PBEsol run on monoclinic Y₈Zn₂In (C2/m, No. 12) finished: lowest optical phonon frequency at Γ (imaginary shown as negative) = 56.81 cm⁻¹
HSE06+D3(BJ) run on monoclinic Hf₂TaSSe₅ (Cm, No. 8), sheet, 1 layer finished: theoretical electronic band gap = 0.00 eV
LDA run on Pd2Au2Bi, (100) film, about 14 Å thick (on the ordered crystal's own axes) finished: average DOS within approximately ±0.2 eV of the Fermi level = 0.525 states/eV per atom
r2SCAN run on rhombohedral ordered In₁.₅Al₀.₅O₃ (R-3, No. 148), substitutional Ga on the Al site (site 1 of 2), 1 in 4 finished: cell length a = 8.883 Å, unit-cell parameter c = 10.52 Å, average bond length at the dopant site (6 nearest neighbors) = 1.980 Å, ΔV/V (per-atom volumes) = 0.933 %